Within DFT (PBE), fcc Ir (under uniaxial strain of +3.6% in the [001] direction, other dimensions fixed) is found to have an in-plane ρλ product of 3.915 10⁻¹⁶ Ω m², a ρλ along the c-axis of 3.620 10⁻¹⁶ Ω m², an E(ε) − E(0) of 31.56 meV per atom and a σ (uniaxial, tension positive) of 17.98 GPa.

Within DFT (PBEsol), RuAl [P-6m2] (on the lattice of RuCu) is found to have an in-plane ρλ product of 7.351 10⁻¹⁶ Ω m² and a ρλ along the c-axis of 3.992 10⁻¹⁶ Ω m².

Within DFT (PBEsol), cubic Ag [Fm3̄m] ((001)-plane biaxial strain: -0.75%) is found to have an in-plane ρλ product of 8.384 10⁻¹⁶ Ω m², a ρλ along the c-axis of 8.327 10⁻¹⁶ Ω m², an E(ε) − E(0) of 0.037 meV per atom and a mean in-plane normal stress in the tension-positive convention of -0.561 GPa.

hexagonal W [P6/mmm] was studied in DFT (r2SCAN), where its in-plane ρλ product equals 7.524 10⁻¹⁶ Ω m² and its ρλ along the c-axis equals 3.787 10⁻¹⁶ Ω m².

rock-salt ZrN [Fm3̄m] ((001)-plane biaxial strain: +1.2%) was studied in DFT (r2SCAN), where its in-plane ρλ product equals 6.911 10⁻¹⁶ Ω m², its ρλ along the c-axis equals 6.622 10⁻¹⁶ Ω m², its E(ε) − E(0) equals 6.514 meV per atom and its mean in-plane normal stress in the tension-positive convention equals 6.848 GPa.

Within DFT (PBEsol), MoWC2 [P-3m1] is found to have an in-plane ρλ product of 12.84 10⁻¹⁶ Ω m² and a ρλ along the c-axis of 15.44 10⁻¹⁶ Ω m².

rhombohedral Ge1 Mo1 Ti1 [R3m] was studied in DFT (PBEsol), where its in-plane ρλ product equals 21.18 10⁻¹⁶ Ω m² and its ρλ along the c-axis equals 23.03 10⁻¹⁶ Ω m².

rock-salt TaC [Fm-3m] (-1.6% biaxial strain in the (001) plane) was studied in DFT (r2SCAN), where its in-plane ρλ product equals 6.783 10⁻¹⁶ Ω m², its ρλ along the c-axis equals 6.976 10⁻¹⁶ Ω m², its E(ε) − E(0) equals 14.46 meV per atom and its mean in-plane normal stress in the tension-positive convention equals -13.96 GPa.